With B3LYP-D4/C-PCM with no outer waters, we obtain for [In(C₂H₃N₃)₂(OH)(H₂O)₃]2+ in water (octahedral, singlet, ligand bound by 2 ring N, protonated at ring N ×2; ligand, in any protonation state: 1,2,4-triazole) a r(O–H) for the most positive H of 0.973 angstrom, a zero-point vibrational energy of 553.1 kJ/mol and a ligancy of In of 6.
With hybrid DFT (HSE06), we obtain for iridium replacing germanium in rutile GeO₂ [P4₂/mnm, tetragonal] (charge 0, spin 1/2, about D2h symmetry, nucleus: Ge with 6 O at 1.86 to 1.92 Å, 2.92 Å from the atom with the most spin, mean of 2 alike) (remark: the isotropic part lacks core polarization) an isotropic ⁷³Ge hyperfine constant of 2.34 MHz and a b(⁷³Ge) (hyperfine tensor with A∥ = a + 2b) of -0.07 MHz.
With LAK on r2SCAN geometries, we obtain for an In atom (neighbours O at 2.06, 2.13, 2.13 and 2.18 Å; nearest metal Ga at 3.11 Å; 2.47 Å from the defect) at an O vacancy holding one H (charge 0; as H on metal; the missing O was bonded to 2 In and 2 Ga; nearest metals Ga at 2.0 Å, Ga at 2.0 Å, In at 2.5 Å, In at 2.5 Å and In at 3.5 Å) in amorphous indium gallium zinc oxide with an atomic ratio of In:Ga:Zn = 2:3:1 (remark: a learned potential made the glass; this form is never the stable one in HSE06) an integrated s spin density within the atom's PAW sphere of 0.003 electrons, a p-orbital spin population in the atom's PAW sphere of 0.009 electrons and a d-projected spin population within the atomic PAW sphere of 0.007 electrons.
With r2SCAN+rVV10, we obtain for wurtzite ZnO with Ca on 25% of the cation sites ((0001) film at 0% biaxial strain, one quasi-random Zn36Ca12O48 cell, uniform polarization reversal through the layered hexagonal structure) a V‡ per cation site of 23.56 Å³, a c/a at the transition state of 1.421 and a computed bandgap (at the transition state) of 2.19 eV.
With hybrid DFT (HSE06), we obtain for a substitutional sodium impurity in diamond (C) (net spin moment: 1 μB for charge -2, 0 μB for charge -3) (remark: an unsure charge correction; such energies were too low in their lab check) a vertical emission energy for radiative capture of an electron by the defect in charge state -2 of 0.39 eV, an E_abs for electron photoemission to the conduction band from q = -3 (vertical) of 0.60 eV, a vertical optical emission energy, defect to valence band, charge -3 before capture of 4.69 eV and a vertical optical ionization energy, hole to the valence band, initial charge state -2 of 4.91 eV.
Calculations on chromium replacing titanium in anatase (TiO₂) (net spin moment: 1 μB for charge +1, 2 μB for charge 0) with hybrid DFT (HSE06) (remark: the host also self-traps holes; such barriers missed their lab check, and real ones can be far lower) yield a classical hole trapping barrier from configuration-coordinate potential energy curves, defect charge 0 before capture of 0.02 eV and a Marcus-theory energy barrier to hole capture, initial charge 0 of 0.00 eV.
Calculations on Cd on Ti's site in tetragonal SrTiO3 [I4/mcm] (net spin 0 μB at charge 0 and 1 μB at charge -1) with DFT (r2SCAN) (remark: one charge is never the lowest (negative U); one vibration describes it poorly; the carrier changes its orbital on the way; depends on the cell's size; may include a distortion of the host itself; such barriers missed their lab check, and real ones can be far lower) yield a classical electron-capture energy barrier from the crossing of the configuration-coordinate curves, initial charge 0 of 0.17 eV.
Calculations on a surface Si atom (bonded to 3 Si, and to C of the adsorbate; 1.9 Å below the adsorbate-free surface's top heavy atom) beside reacted AlMeCl2 (split into AlCl3 (with Cl from the slab, with no bond to the surface) and CH3 (on Si)) on Cl/Si(100)-(2×1) (1 ML, one Cl per dimer atom) (coverage = 0.85/nm2) with r2SCAN on r2SCAN+rVV10 geometries (remark: other products may be lower) yield an initial-state Bader charge of Si (no core hole) of 0.77 e and a Bader charge of Si with the core hole (hole charge included) of -0.66 e.
Calculations on a free-standing (111) film of 5 cation layers cut from cubic (fluorite, Fm-3m) CeO2 (in-plane lattice relaxed, with areas as cut, bare) with r2SCAN+rVV10 (remark: not checked against measurements) yield an effective coordination number (ECoN) of cation layer 1, counted from the surface (average of the two surfaces) of 7.0, an effective coordination number (ECoN) of cation layer 2, counted from the surface (average of the two surfaces) of 8.0 and an effective coordination number (ECoN) of cation layer 3, counted from the surface (average of the two surfaces) of 8.0.
Calculations on CH₂C* → CHC* + H* on C-precovered, Al-terminated Al₃Ti(110) (10.7 C/nm²) (slab cell with a surface area of 1.4 nm²) with harmonic transition-state theory on RPBE//rev-vdW-DF2 (remark: the surface itself rearranges; the layer rearranges into a lower form than its reference; the layer has a lower arrangement that the search missed; counts from the reactant's rearranged layer; may include a further rebuilding of the surface) yield a log10(k1/s⁻¹), forward step, T = 200 °C of 6.6, a log10(k1/s⁻¹), forward step, T = 300 °C of 7.7 and a log10(k1/s⁻¹), forward step, T = 400 °C of 8.5.
With r2SCAN+rVV10, we obtain for a neutral S atom on N's site in clean (112̄0) AlN (A_cell = 1.07 nm²) (remark: its k-points omit Γ, so the gap may be too wide; the reference has a trapped carrier, so it depends on that one's depth) a highest occupied level of the slab (with S in the third atomic layer, relative to vacuum) of -3.39 eV, a lowest unoccupied level of the slab (with S in the third atomic layer, relative to vacuum) of -2.49 eV, a highest occupied level of the slab (with S in the fourth atomic layer, relative to vacuum) of -3.35 eV and a lowest unoccupied level of the slab (with S in the fourth atomic layer, relative to vacuum) of -2.51 eV.
With TASK on r2SCAN geometries, we obtain for AlAs (F-43m) with a substitutional carbon concentration of 1.4×10²¹ cm⁻³ (6.25% of the arsenic sublattice) (periodic neutral impurities, r2SCAN lattice of the undoped host, spin-orbit coupling neglected) (remark: the same calculation in HSE06 missed its lab check) a Drude effective mass for an equal density of holes in the rigid bands of the undoped host of 0.575 m_0 and a bare plasma energy for the same number of holes in the rigid bands of the undoped host of 1.81 eV.